DFT results

| formula | space group | functional | average bond length from Lu to its 8 closest atoms [Å] |
|---|---|---|---|
| monoclinic lutetium tantalate (LuTaO4) | P2/c | DFT (PBE) | 2.454 |